DFT results

| Crystal | Space group | Method | Remark | Energy of mixing from Sc2O3 and Y2O3 in the Pnma structure [meV/atom] |
|---|---|---|---|---|
| YSc3O6 | Pmn21 | LDA | doubtful: it includes the strain energy of another functional's geometry | 59.25 |
| Y7ScO12 | Pm | r2SCAN | doubtful: the cell and its end members may not have kept one structure | 26.52 |